With r2SCAN+rVV10, we obtain for GdMgPtPb in F-43m, No. 216 an average volume per atom of 21.5 Å3/atom.
With r²SCAN, we obtain for BaThF6 in Cm, No. 8 an average volume per atom of 14.9 Å3/atom.
With r²SCAN, we obtain for VNi3Be4 in P4/mmm an average volume per atom of 9.4 Å3/atom.
With r2SCAN+rVV10, we obtain for Cs2AgCuBr6 in Fm-3m, No. 225 an average volume per atom of 29.2 Å3/atom.
Calculations on TiMnIr2 in Fm-3m, No. 225 with PBE yield an average volume per atom of 14.6 Å3/atom.
Calculations on CsAuS in Pnma, No. 62 with HSEsol yield an average volume per atom of 38.2 Å3/atom.
Calculations on Ba2SbBSe5 in P-1, No. 2 with r2SCAN+rVV10 yield an average volume per atom of 31.0 Å3/atom.
Calculations on LiBa4HgTlF in P4/nmm, No. 129 with r²SCAN yield an average volume per atom of 37.9 Å3/atom.